First-principles data

V3MoO6 (space group R3), element: O, u: Mo 1.35 / r2SCAN+U with 1.35 eV on Mo / energy of a vacancy of O in a face: 5.18 eV
BaMn3O6 (space group Pnma) / r²SCAN / energy of formation: -2.33 eV per atom
ZrPdSb (space group F-43m) / r²SCAN / density: 8.16 g/cm³ / energy above competing phases: 110 meV/atom / cohesive energy: 4.82 eV/atom / states at Fermi level: 0.66 per eV per atom
ScHfOs2 (space group Fm-3m) / a learned potential, on slabs that it relaxed and DFT didn't / mean surface energy of the equilibrium shape, from slabs that a learned potential relaxed and DFT didn't: 2.97 J/m² / share of the equilibrium shape on its main form of face, from slabs that a learned potential relaxed and DFT didn't: 45.8 % / flatness of the equilibrium shape, from slabs that a learned potential relaxed and DFT didn't: 1 / elongation of the equilibrium shape, from slabs that a learned potential relaxed and DFT didn't: 1 / sphericity of the equilibrium shape, from slabs that a learned potential relaxed and DFT didn't: 0.97